formula; space group; case; method; remark; D(E) averaged from about 0.4 eV below to about 0.4 eV above E_F [states/eV per atom]
Au6ZnGa intermetallic; C2/m; neutral Au vacancy (next to 12 Au), 32-atom supercell; PBEsol; doubtful; 0.271
HfTiMoCu intermetallic; P4mm; -; r2SCAN; -; 0.875
1T-TaS2; P-3m1; substitutional Zn on the Ta site, doped with 25% zinc; vdW-DF3-opt1; -; 0.279
2H-NbS2; P6_3/mmc; substitutional Ge on the S site, doped with 25% germanium; rVV10; -; 0.586